Formula  Symmetry  System  Functional  Remark  Result
Ti4FeRh  P4/mmm  -1.5% uniaxial strain along [110]  r2SCAN  -  cell volume per atom 14.6 Å3/atom
CuInSeS  P-4  -  PET-MAD-S 1.6 (machine-learned potential)  -  single-crystal elastic constant C44 33.61 GPa; ν (Hill average) 0.343; longitudinal sound velocity v_l (polycrystalline) 4.196 km/s; polycrystalline transverse sound velocity 2.051 km/s; θ_D^el 241.8 K
W2MoSe3Te3  #156  -  optB88-vdW  -  calculated band gap E_g 0.00 eV
CoIr2Ti4  #166  -  PBEsol  -  magnetization M 0.06 μB/atom
Sc5SeS4  #71  -  r2SCAN-L  doubtful: it includes the strain energy of another functional's geometry  ΔH_f -1.95 eV atom⁻¹
HfMnCu2S4  #121  -1% (010) biaxial strain  PET-OMat-S (machine-learned potential)  -  cell volume per atom 20.1 Å3/atom
HgBaNaSb  #216  -  PBEsol  doubtful  static ε_r 36.3
AgBC4N4  #215  -  DD-RSH-CAM  -  calculated E_g^dir 8.739 eV
Al4SiO8  C2/m  -3.6% biaxial strain in the (001) plane  PET-OMat-S+D3(BJ) (machine-learned potential)  -  cell volume per atom 9.1 Å3/atom
Zn3SrBa3Cl14  #157  -  HSE06  -  calculated band gap E_g 5.46 eV
ZrTa6C7  C2/m  +3% biaxial strain in the (001) plane  WC  -  density of states N(E) averaged over approximately E_F ± 0.4 eV 0.317 states/eV per atom
TaB3  #166  -  PET-OMat-S (machine-learned potential)  without LO-TO splitting  highest Γ-point phonon frequency 885 cm^-1
AuMo2Se4  #227  in the Cr2AuSe4 lattice  r2SCAN  -  bulk elastic modulus 116 GPa
Au2Pt7Cu5W2  #121  -  r2SCAN  -  ΔH_f -0.07 eV atom⁻¹
SnFeY3  #221  -  BLYP  -  ΔH_f -0.19 eV atom⁻¹
V3Te2Se4  #8  +1% uniaxial deformation along [010]  r2SCAN+D3(BJ)  -  longest Te–neighbour distance in the first coordination sphere 2.756 Å; average lateral strain -0.315 %